1. 4H-SiC, B_C defect, 4H, site C_k, charge 0, 2S = 1: DFT-r2SCAN (remark: rough, as its electronic state depends on the k-points) off-center displacement of B 0.05 Å
2. zinc-blende GaP (space group No. 216), B_P defect, in the q = -2 charge state: DFT-r2SCAN off-center displacement of B 0.00 Å
3. wurtzite BeO (space group P63mc), B on Be's site, charge +1: DFT-r2SCAN off-center displacement of B 0.00 Å